Ba2SnMnO6 in Fm-3m | PBEsol (remark: not the ground state) | maximum atom-resolved spin moment: 2.486 Bohr magnetons
Al3GaSb3P in R3m | r2SCAN | volume per atom: 26.9 Å^3/atom
CdF6Ga in R-3 | PET-MAD-S 1.6 (machine-learned potential) | lowest zone-center optical phonon frequency (negative if imaginary): 111.2 cm⁻¹
Cd3Hg2S8Zn3 in P3m1, (0001)-plane biaxial strain: -3% | r2SCAN+D4 | calculated smallest valence-to-conduction band gap at the same k-point: 0.892 eV